Computed values

P21/c Ag2SiS3(001) on F-43m BeS(100) was studied in r²SCAN+rVV10, where its W$_{sep}$ equals 0.972 J m-2, its shortest nearest-neighbor distance across the interface equals 2.04 Å and its interfacial dipole shift equals -0.438 eV.
Within r²SCAN+rVV10, hexagonal BN (0001) deposited on hexagonal CdSe (0001)A is found to have a W$_{sep}$ of 0.148 J m-2, a shortest nearest-neighbor distance across the interface of 3.30 Å and an interfacial dipole shift of -0.169 eV.
Ta (110)/CaF$_{2}$ (110) (fluorite type) was studied in r²SCAN+rVV10 (remark: this method failed a lab check: a work of adhesion's change between two substrates), where its W$_{sep}$ equals 0.760 J m-2, its work of adhesion (limited to the metal's work of cohesion) equals 0.765 J m-2 and its contact angle (CA) equals 137 deg.
Within r²SCAN+rVV10, P42/mnm CrO2(100) on Fm-3m Co2FeAl(100) is found to have a W$_{sep}$ of 3.42 J m-2, a shortest nearest-neighbor distance across the interface of 1.74 Å and a Φ(film) − Φ(substrate) of 2.48 eV.
Pnma Ir2Si(001) on F-43m BAs(110) was studied in r²SCAN+rVV10 (remark: this method failed a lab check: work of separation), where its W$_{sep}$ equals 2.70 J m-2.
cubic FeCo (110) deposited on cubic BaSnO$_{3}$ (110) was studied in r²SCAN+rVV10 (remark: this method failed a lab check: work of separation), where its W$_{sep}$ equals 2.41 J m-2.
Within r²SCAN+rVV10, Hf (0001)/Ti$_{2}$N (111) (anti-rutile type) is found to have a W$_{sep}$ of 3.55 J m-2, a work of adhesion (limited to the metal's work of cohesion) of 3.55 J m-2, a contact angle (CA) of 50.4 deg and a separation between the metal and substrate slabs of 2.28 Å.
Within r²SCAN+rVV10, Fm-3m Pt(111) on F-43m AlSb(111)A, fit 4 (remark: this method failed a lab check: work of separation) is found to have a W$_{sep}$ of 3.08 J m-2.
Within r²SCAN+rVV10, cubic NaBr (110) deposited on tetragonal InGaAs$_{2}$ (112) [zincblende (110)], coincidence cell 3 is found to have a W$_{sep}$ of 0.607 J m-2, a shortest nearest-neighbor distance across the interface of 2.75 Å and an interfacial dipole shift of -0.896 eV.
Within r²SCAN+rVV10, body-centered tetragonal In (001) deposited on cubic BeSe (100) (remark: this method failed a lab check: work of separation) is found to have a W$_{sep}$ of 0.572 J m-2.
bcc W (110) deposited on hexagonal MoN (10$\bar{1}$1) was studied in r²SCAN+rVV10, where its W$_{sep}$ equals 5.10 J m-2, its shortest nearest-neighbor distance across the interface equals 2.00 Å and its Φ(film) − Φ(substrate) equals 1.11 eV.
fcc Al (111) deposited on rhombohedral Cs$_{2}$O (0001) was studied in r²SCAN+rVV10 (remark: this method failed a lab check: work of separation), where its W$_{sep}$ equals 0.423 J m-2.
cubic CaS (100) deposited on palmierite-type Ba$_{3}$V$_{2}$O$_{8}$ (01$\bar{1}$2) was studied in r²SCAN+rVV10, where its W$_{sep}$ equals 0.656 J m-2, its shortest nearest-neighbor distance across the interface equals 2.38 Å and its interfacial dipole shift equals 1.03 eV.
Within r²SCAN+rVV10, Fm-3m KCl(100) on Fm-3m SnF3(100) is found to have a W$_{sep}$ of 0.259 J m-2, a shortest nearest-neighbor distance across the interface of 2.54 Å and an interfacial dipole shift of -1.08 eV.
Within r²SCAN+rVV10, R-3m Y2C(10-14) on Pnma NiGe(001) is found to have a W$_{sep}$ of 2.95 J m-2, a shortest nearest-neighbor distance across the interface of 1.91 Å and a Φ(film) − Φ(substrate) of -1.68 eV.
Within r²SCAN+rVV10, hexagonal Mg (0001) deposited on fcc Th (111) is found to have a W$_{sep}$ of 1.59 J m-2, a shortest nearest-neighbor distance across the interface of 3.22 Å and a Φ(film) − Φ(substrate) of 0.296 eV.
Within r²SCAN+rVV10, rhombohedral RbLuSe$_{2}$ (0001) deposited on rhombohedral RbHoSe$_{2}$ (0001), coincidence cell 2 is found to have a W$_{sep}$ of 1.19 J m-2, a shortest nearest-neighbor distance across the interface of 3.40 Å and an interfacial dipole shift of 0.0175 eV.
fcc Al (100) deposited on orthorhombic SrZrO$_{3}$ (010) was studied in r²SCAN+rVV10 (remark: this method failed a lab check: work of separation), where its W$_{sep}$ equals 1.31 J m-2.
Within r²SCAN+rVV10, cubic NaCl (100) deposited on trigonal Ho$_{2}$O$_{2}$Se (0001), coincidence cell 2 is found to have a W$_{sep}$ of 0.332 J m-2, a shortest nearest-neighbor distance across the interface of 2.61 Å and an interfacial dipole shift of -0.0955 eV.
Within r²SCAN+rVV10, orthorhombic Zn$_{2}$SnO$_{4}$ (010) [spinel (110)] deposited on cubic BaSnO$_{3}$ (110) is found to have a W$_{sep}$ of 2.19 J m-2, a shortest nearest-neighbor distance across the interface of 2.00 Å and an interfacial dipole shift of -0.508 eV.
cubic GaAs (110) deposited on tetragonal BaSrTi$_{2}$O$_{6}$ (100) [perovskite (110)] was studied in r²SCAN+rVV10, where its W$_{sep}$ equals 0.602 J m-2, its shortest nearest-neighbor distance across the interface equals 1.96 Å and its interfacial dipole shift equals 1.15 eV.
Fm-3m Ir(100) on Fm-3m Cu(100), fit 2 was studied in r²SCAN+rVV10, where its W$_{sep}$ equals 4.41 J m-2, its shortest nearest-neighbor distance across the interface equals 2.41 Å and its Φ(film) − Φ(substrate) equals 1.17 eV.
Pnma NaMgF3(010) on P-62m CaP(10-10), fit 2 was studied in r²SCAN+rVV10, where its W$_{sep}$ equals 1.02 J m-2, its shortest nearest-neighbor distance across the interface equals 2.21 Å and its interfacial dipole shift equals -0.809 eV.
Im-3m Na(110) on F-43m GaSb(110) was studied in r²SCAN+rVV10 (remark: this method failed a lab check: work of separation), where its W$_{sep}$ equals 0.978 J m-2.